Calculated properties

crystal & symmetry & system & method & remark & relaxation energy in charge state -1, from the equilibrium geometry of charge state -2 [eV] & Huang–Rhys factor in charge state -1, starting from the geometry of charge state -2 & effective phonon frequency ħΩ for charge state -1 in the -1/-2 configuration coordinate diagram [meV] & relaxation energy in charge state -2, from the equilibrium geometry of charge state -1 [eV] & Huang–Rhys factor in charge state -2, starting from the geometry of charge state -1 & effective phonon frequency ħΩ for charge state -2 in the -1/-2 configuration coordinate diagram [meV] \\
\hline
β-N$_{4}$Si$_{3}$ & P6$_{3}$/m & Si$_\text{i}$, N↑ − N↓ equivalent to 1 μB at q = -1 and 0 μB at q = -2 & HSE06 & such values missed their lab check & 1.58 & 42 & 34 & 0.92 & 23 & 34 \\
α-quartz O$_{2}$Si & - & Ir$_\text{i}$, N↑ − N↓ equivalent to 0 μB at q = -1 and 1 μB at q = -2, higher-lying local minimum at q = -1 & HSE06 & such values missed their lab check & 1.35 & 53 & 20 & 1.58 & 63 & 21 \\